Simulation summary

With GGA-PBEsol, we obtain for pyrochlore Dy₂Hf₂O₇ (uniaxial strain ∥ [110]: +1%) (remark: doubtful) an E_strained − E_unstrained of -11.34 meV per atom.
With GGA-PBE, we obtain for Sr₂HfZrO₆ (Pmna) a formation energy from the elements of -3.4 eV per atom.
With GW (G0W0@PBEsol), we obtain for WZ AlAs a calculated min. direct gap of 2.447 eV. Experiment gives AlAs (zincblende, F-43m) a smallest direct gap of 3.03 eV (300 K, excitonic gap, high impurity content, photoluminescence).
With GGA-PBE, we obtain for Er₃Cr₄Ge₄ (Immm) a formation energy from the elements of -0.4 eV per atom.
Calculations on γ-TiCu (external pressure of 6 GPa) with GGA-PBE yield a ΔV/V of -4.114 %.
Calculations on Ta₅HfC₃Si₃ (Cm) (under biaxial strain of -2% in the (001) plane) with GGA-PBEsol yield a length of lattice vector a of 19.40 angstrom, a b of 3.070 angstrom, a c of 5.631 angstrom, a mass density of 12.22 g/cc, an average distance from each atom to its closest neighbor of 2.249 angstrom and a shortest Si–X distance (X in the first shell) of 2.391 angstrom.
Calculations on HgSe (P3₂21) with r²SCAN yield a mean high-frequency relative permittivity of 7.697. In the lab, HgSe (zincblende, F-43m) shows an electronic permittivity of 15.9.
Calculations on Ce₂NbVO₈ (I4̄) with r²SCAN yield a calculated band gap Eg of 0.0 eV.